Computed values

Experimentally, MnO2 (P42/mnm) has a formation enthalpy of -520 kJ/mol (pyrolusite, 298 K). When beta-MnO2 (space group P42/mnm) is calculated with HSE06, the formation energy per atom is -1.63 eV per atom.

We ran optPBE-vdW on In6TeSe2S3 (space group P3m1) and found that its formation energy per atom is -0.52 eV per atom.

When In2ZnZr3 (space group P4/mmm) is calculated with HSE06 (remark: doubtful: it includes the strain energy of another functional's geometry), the formation energy per atom is -0.35 eV per atom.

We ran PBEsol+D3 on Mg5HgSe4Te2 (space group P3m1) (remark: doubtful: it includes the strain energy of another functional's geometry) and found that its formation energy per atom is -0.91 eV per atom.

When In2MoNaF6 (space group Fm-3m) is calculated with MS1, the formation energy per atom is -2.10 eV per atom.

We ran LAK on GePb6C6Sn (space group R3m) (remark: doubtful: it includes the strain energy of another functional's geometry) and found that its formation energy per atom is 1.27 eV per atom.

When In9AgNi5 (space group P31m) is calculated with SOGGA (remark: doubtful: it includes the strain energy of another functional's geometry), the formation energy per atom is -0.17 eV per atom.

We ran PBEsol on SrSiF6 (space group R-3) and found that its formation energy per atom is -3.50 eV per atom.

We ran HSE06 on Hg2CdMgTe4 (space group P3m1) and found that its formation energy per atom is -0.54 eV per atom.

We ran r²SCAN on NbZrHfN3 (space group P3m1) and found that its formation energy per atom is -1.66 eV per atom.

We ran PET-OMat-S (machine-learned potential) on AuLa (space group R-3m) (remark: doubtful: it relaxed to a cell whose proportions differ from the given one's by over 8%) and found that its formation energy per atom is -0.74 eV per atom.

When ScAl3P4S12Se4 (space group P1) is calculated with rVV10 (remark: doubtful: it includes the strain energy of another functional's geometry), the formation energy per atom is -0.66 eV per atom.

We ran HSE06 on NiAuPd3Al (space group P-6m2) (remark: doubtful: it includes the strain energy of another functional's geometry) and found that its formation energy per atom is -0.33 eV per atom.

When TlAg2BaSe4 (space group I-42m) is calculated with PBEsol, the formation energy per atom is -0.61 eV per atom.

When Co2Ti3Ge4 (space group C2/m) is calculated with r²SCAN (remark: doubtful: it includes the strain energy of another functional's geometry), the formation energy per atom is -0.44 eV per atom.

We ran LDA on ilmenite AgSbO3 (remark: doubtful: it relaxed to a cell whose proportions differ from the given one's by over 8%) and found that its formation energy per atom is -1.19 eV per atom.

When C5H3Cl2HgI2As (space group C2/c) is calculated with r2SCAN+D3(BJ), the formation energy per atom is -0.10 eV per atom.

Experiment gives TaSi2 (hexagonal, P6222) a formation enthalpy of -28.5 kcal/mol, or -0.412 eV/atom (298 K). We ran HSE06 on TaSi2 (space group Pnma) (remark: doubtful: it includes the strain energy of another functional's geometry) and found that its formation energy per atom is -0.43 eV per atom.

When CrAgKO4 (space group I-4) is calculated with PBEsol, the formation energy per atom is -1.55 eV per atom.

We ran WC on Zn3Pb2MgTe6 (space group P3m1) (remark: doubtful: it includes the strain energy of another functional's geometry) and found that its formation energy per atom is -0.34 eV per atom.

When YLuCl2Br4 (space group C2) is calculated with r²SCAN (remark: doubtful: it includes the strain energy of another functional's geometry), the formation energy per atom is -2.37 eV per atom.

When In4Sr3O9 (space group R32) is calculated with r²SCAN, the formation energy per atom is -2.27 eV per atom.

When CuCaAs (space group P4/nmm) is calculated with SCAN (remark: doubtful: it includes the strain energy of another functional's geometry), the formation energy per atom is -0.82 eV per atom.

When VZnO3 (space group C2/c) (ferromagnetic order) is calculated with SOGGA (remark: doubtful: it includes the strain energy of another functional's geometry), the formation energy per atom is -1.97 eV per atom.

We ran AM05 on CuCo3VTa (space group R3m) (remark: doubtful: it includes the strain energy of another functional's geometry) and found that its formation energy per atom is -0.07 eV per atom.

We ran PET-OMat-S (machine-learned potential) on AlB3N4 (space group R3m) and found that its formation energy per atom is -1.02 eV per atom.

We ran rVV10 on Pb2CdBr6 (space group R-3m) and found that its formation energy per atom is -1.14 eV per atom.

When SnBi5S5 (space group C2/m) is calculated with WC (remark: doubtful: it includes the strain energy of another functional's geometry), the formation energy per atom is -0.19 eV per atom.

When CdMgTe2 (space group Cm) (Cm ordered phase, 54% dissimilar pairs) is calculated with PBEsol, the formation energy per atom is -0.60 eV per atom.

We ran LDA on HfCu4Zn (space group F-43m) (remark: doubtful: it includes the strain energy of another functional's geometry) and found that its formation energy per atom is -0.18 eV per atom.

We ran r²SCAN on MoTa2Ge2Si4 (space group C222) and found that its formation energy per atom is -0.32 eV per atom.

We ran PBEsol on Sn4MgSe5 (space group R-3m) and found that its formation energy per atom is -0.58 eV per atom.